DFT results

interstitial H in amorphous In-Ga-Zn oxide (In:Ga:Zn = 1:1:2), charge -1, with H bonded to Zn at 1.60 Å, Zn at 1.91 Å, and 2.60 Å from the nearest O / r2SCAN meta-GGA (remark: a learned potential made the glass; this method's wavenumbers just missed their lab check) / ω$_{max}$ of H (harmonic): 1612 cm-1 / Q$_{B}$(H): -0.44 e
O vacancy holding one H in amorphous In-Ga oxide (In:Ga = 1:2), charge +1, with H bonded to Ga at 1.62 Å, In at 2.11 Å, In at 2.44 Å, and 2.58 Å from the nearest O / r2SCAN meta-GGA (remark: a learned potential made the glass; this method's wavenumbers just missed their lab check) / ω$_{max}$ of H (harmonic): 1714 cm-1 / Q$_{B}$(H): -0.47 e
H interstitial in low-density amorphous InGaZnO$_{4}$ (5.53 g/cm³), charge -1, with H bonded to Zn at 1.60 Å, Zn at 2.04 Å, and 2.55 Å from the nearest O / r2SCAN meta-GGA (remark: a learned potential made the glass; this method's wavenumbers just missed their lab check) / ω$_{max}$ of H (harmonic): 1671 cm-1 / Q$_{B}$(H): -0.43 e
interstitial H in amorphous In-Ga-Zn oxide (In:Ga:Zn = 10:1:1), charge -1, with H bonded to In at 1.76 Å, In at 2.18 Å, and 2.82 Å from the nearest O / r2SCAN meta-GGA (remark: a learned potential made the glass; this method's wavenumbers just missed their lab check) / ω$_{max}$ of H (harmonic): 1618 cm-1 / Q$_{B}$(H): -0.39 e
H interstitial in amorphous Ga-Zn-O (Ga:Zn = 5:1), charge -1, with H bonded to Ga at 1.68 Å, Ga at 1.81 Å, and 2.44 Å from the nearest O / r2SCAN meta-GGA (remark: a learned potential made the glass; this method's wavenumbers just missed their lab check) / ω$_{max}$ of H (harmonic): 1535 cm-1 / Q$_{B}$(H): -0.47 e
O vacancy holding one H in amorphous In-Ga oxide (In:Ga = 2:1), charge +1, with H bonded to Ga at 1.61 Å, In at 2.09 Å, and 2.52 Å from the nearest O / r2SCAN meta-GGA (remark: a learned potential made the glass; this method's wavenumbers just missed their lab check) / ω$_{max}$ of H (harmonic): 1787 cm-1 / Q$_{B}$(H): -0.47 e
interstitial H in amorphous In-Ga-Sn-Zn oxide (In:Ga:Sn:Zn = 2:1:1:2), charge -1, with H bonded to Ga at 1.55 Å, and 2.58 Å from the nearest O / r2SCAN meta-GGA (remark: a learned potential made the glass; this method's wavenumbers just missed their lab check) / ω$_{max}$ of H (harmonic): 1950 cm-1 / Q$_{B}$(H): -0.38 e
H interstitial in amorphous In-Zn-O (In:Zn = 1:5), charge -1, with H bonded to Zn at 1.63 Å, In at 1.88 Å, Zn at 2.19 Å, and 2.56 Å from the nearest O / r2SCAN meta-GGA (remark: a learned potential made the glass; this method's wavenumbers just missed their lab check) / ω$_{max}$ of H (harmonic): 1750 cm-1 / Q$_{B}$(H): -0.45 e
O vacancy holding one H in amorphous In-Zn oxide (In:Zn = 1:1), charge -1, with H bonded to Zn at 1.71 Å, Zn at 1.74 Å, In at 2.35 Å, and 2.82 Å from the nearest O / r2SCAN meta-GGA (remark: a learned potential made the glass; this method's wavenumbers just missed their lab check) / ω$_{max}$ of H (harmonic): 1400 cm-1 / Q$_{B}$(H): -0.49 e
interstitial H in amorphous Ga-Zn oxide (Ga:Zn = 1:2), charge -1, with H bonded to Zn at 1.61 Å, Zn at 1.67 Å, and 2.40 Å from the nearest O / r2SCAN meta-GGA (remark: a learned potential made the glass; this method's wavenumbers just missed their lab check) / ω$_{max}$ of H (harmonic): 1616 cm-1 / Q$_{B}$(H): -0.39 e
H_i in a-In-Ga-Zn-O (In:Ga:Zn = 2:3:1), charge -1, with H bonded to Zn at 1.65 Å, Ga at 1.69 Å, and 2.35 Å from the nearest O / r2SCAN meta-GGA (remark: a learned potential made the glass; this method's wavenumbers just missed their lab check) / ω$_{max}$ of H (harmonic): 1742 cm-1 / Q$_{B}$(H): -0.42 e
an O vacancy holding one H in amorphous In-Ga-Zn oxide (In:Ga:Zn = 2:1:2), charge -1, with H bonded to Ga at 1.67 Å, Zn at 1.75 Å, and 2.64 Å from the nearest O / r2SCAN meta-GGA (remark: a learned potential made the glass; this method's wavenumbers just missed their lab check) / ω$_{max}$ of H (harmonic): 1584 cm-1 / Q$_{B}$(H): -0.47 e
H interstitial in amorphous In-Zn-O (In:Zn = 1:3), charge -1, with H bonded to Zn at 1.63 Å, Zn at 1.80 Å, Zn at 1.83 Å, and 2.44 Å from the nearest O / r2SCAN meta-GGA (remark: a learned potential made the glass; this method's wavenumbers just missed their lab check) / ω$_{max}$ of H (harmonic): 1483 cm-1 / Q$_{B}$(H): -0.43 e
H interstitial in amorphous In-Zn-O (In:Zn = 2:1), charge -1, with H bonded to Zn at 1.91 Å, In at 2.01 Å, Zn at 2.06 Å, and 2.59 Å from the nearest O / r2SCAN meta-GGA (remark: a learned potential made the glass; this method's wavenumbers just missed their lab check) / ω$_{max}$ of H (harmonic): 1111 cm-1 / Q$_{B}$(H): -0.49 e
O vacancy holding one H in amorphous In-Ga oxide (In:Ga = 1:1), charge +1, with H bonded to Ga at 1.60 Å, In at 1.97 Å, and 2.50 Å from the nearest O / r2SCAN meta-GGA (remark: a learned potential made the glass; this method's wavenumbers just missed their lab check) / ω$_{max}$ of H (harmonic): 1746 cm-1 / Q$_{B}$(H): -0.44 e
an O vacancy holding one H in amorphous In-Ga-Zn oxide (In:Ga:Zn = 1:3:6), charge -1, with H bonded to Zn at 1.62 Å, Ga at 1.88 Å, and 2.55 Å from the nearest O / r2SCAN meta-GGA (remark: a learned potential made the glass; this method's wavenumbers just missed their lab check) / ω$_{max}$ of H (harmonic): 1679 cm-1 / Q$_{B}$(H): -0.47 e
H_i in a-In-Ga-Zn-O (In:Ga:Zn = 4:2:3), charge -1, with H bonded to Zn at 1.60 Å, Ga at 1.77 Å, and 2.51 Å from the nearest O / r2SCAN meta-GGA (remark: a learned potential made the glass; this method's wavenumbers just missed their lab check) / ω$_{max}$ of H (harmonic): 1732 cm-1 / Q$_{B}$(H): -0.43 e
H_i in a-In-Ga-Zn-O (In:Ga:Zn = 5:1:6), charge -1, with H bonded to Zn at 1.68 Å, In at 1.96 Å, and 2.67 Å from the nearest O / r2SCAN meta-GGA (remark: a learned potential made the glass; this method's wavenumbers just missed their lab check) / ω$_{max}$ of H (harmonic): 1425 cm-1 / Q$_{B}$(H): -0.45 e
H interstitial in amorphous In-Zn-O (In:Zn = 5:1), charge -1, with H bonded to In at 1.94 Å, In at 1.99 Å, and 2.60 Å from the nearest O / r2SCAN meta-GGA (remark: a learned potential made the glass; this method's wavenumbers just missed their lab check) / ω$_{max}$ of H (harmonic): 1288 cm-1 / Q$_{B}$(H): -0.48 e
H interstitial in amorphous In-Zn-O (In:Zn = 1:2), charge -1, with H bonded to Zn at 1.64 Å, In at 1.83 Å, and 2.55 Å from the nearest O / r2SCAN meta-GGA (remark: a learned potential made the glass; this method's wavenumbers just missed their lab check) / ω$_{max}$ of H (harmonic): 1698 cm-1 / Q$_{B}$(H): -0.42 e
H_i in a-In-Ga-Zn-O (In:Ga:Zn = 1:3:2), charge -1, with H bonded to In at 1.80 Å, Zn at 1.98 Å, and 2.50 Å from the nearest O / r2SCAN meta-GGA (remark: a learned potential made the glass; this method's wavenumbers just missed their lab check) / ω$_{max}$ of H (harmonic): 1616 cm-1 / Q$_{B}$(H): -0.44 e
O vacancy holding one H in amorphous In-Ga oxide (In:Ga = 3:1), charge +1, with H bonded to In at 1.73 Å, In at 2.09 Å, and 2.39 Å from the nearest O / r2SCAN meta-GGA (remark: a learned potential made the glass; this method's wavenumbers just missed their lab check) / ω$_{max}$ of H (harmonic): 1800 cm-1 / Q$_{B}$(H): -0.39 e
an O vacancy holding one H in amorphous In-Sn-Zn oxide (In:Sn:Zn = 3:1:2), charge -1, with H bonded to Zn at 1.73 Å, Zn at 1.75 Å, Zn at 1.92 Å, and 2.80 Å from the nearest O / r2SCAN meta-GGA (remark: a learned potential made the glass; this method's wavenumbers just missed their lab check) / ω$_{max}$ of H (harmonic): 1419 cm-1 / Q$_{B}$(H): -0.48 e
V_OH defect (one H inside an O vacancy) in amorphous In$_{2}$O$_{3}$, charge +1, with H bonded to In at 1.89 Å, In at 1.91 Å, and 2.80 Å from the nearest O / r2SCAN meta-GGA (remark: a learned potential made the glass; this method's wavenumbers just missed their lab check) / ω$_{max}$ of H (harmonic): 1469 cm-1 / Q$_{B}$(H): -0.43 e